DFT results

NbRuBi (P4mm) was studied in r2SCAN+rVV10 (remark: the magnetic order is undecided), where its magnetization M equals 0.03 μ_B/atom.
WOS2 (Pmn2_1, no. 31) was studied in r2SCAN+D4, where its magnetization M equals 0.00 μ_B/atom.
Within r2SCAN+rVV10, SnAs2O7 (R-3, no. 148) is found to have a magnetization M of 0.00 μ_B/atom.
LiSr4N2I3 (R-3m, no. 166) was studied in r2SCAN+rVV10, where its magnetization M equals 0.00 μ_B/atom.
SrIBr (Pnma, no. 62) was studied in vdW-DF3-opt2, where its magnetization M equals 0.00 μ_B/atom.
Within r2SCAN, LiMg2InO4 (Cmmm, no. 65) is found to have a magnetization M of 0.00 μ_B/atom.
Y2Hf2O5Se2 (I4/mmm, no. 139) was studied in r2SCAN, where its magnetization M equals 0.00 μ_B/atom.
TiS3 (P2_1/m, no. 11) was studied in vdW-DF-cx, where its magnetization M equals 0.00 μ_B/atom.
Within r2SCAN+rVV10, NaPt3O4 (Pm-3n, no. 223) is found to have a magnetization M of 0.00 μ_B/atom.
Within r2SCAN, CaRh2O4 (P2_1/m, no. 11) is found to have a magnetization M of 0.00 μ_B/atom.
B2 ZrRu (Pm-3m, no. 221) was studied in PBE, where its magnetization M equals 0.00 μ_B/atom.
RaNi12B6 (R-3m, no. 166) was studied in r2SCAN, where its magnetization M equals 0.00 μ_B/atom.
MgTeF6 (R-3) was studied in r2SCAN, where its magnetization M equals 0.00 μ_B/atom.
Within r2SCAN, HfFe2Si2 (I4/mmm, no. 139) is found to have a magnetization M of 0.00 μ_B/atom.
half-Heusler LaPtBi was studied in r2SCAN+rVV10, where its magnetization M equals 0.00 μ_B/atom.
Within r2SCAN, Ni4Al3Si (R3) is found to have a magnetization M of 0.00 μ_B/atom.
Within PBE, CsPt2Ga (R-3m) is found to have a magnetization M of 0.00 μ_B/atom.
Within r2SCAN+rVV10, delafossite AgScO2 is found to have a magnetization M of 0.00 μ_B/atom.
Within r2SCAN+rVV10, 2H-CuGaO2 (P63/mmc) is found to have a magnetization M of 0.00 μ_B/atom.
Rb2ThF6 (Immm, no. 71) was studied in r2SCAN, where its magnetization M equals 0.00 μ_B/atom.
Within r2SCAN, ordered PdAs1.5P0.5 (R-3, no. 148) is found to have a magnetization M of 0.00 μ_B/atom.
ordered Sn0.5Ge0.5O2 (P2_1/c, no. 14) was studied in r2SCAN+rVV10, where its magnetization M equals 0.00 μ_B/atom.
DyPtGe2 (Immm, no. 71) was studied in r2SCAN (remark: 4f moments left out), where its magnetization M equals 0.00 μ_B/atom.
Within LDA, SbO(PO4) (C2/c, no. 15) is found to have a magnetization M of 0.00 μ_B/atom.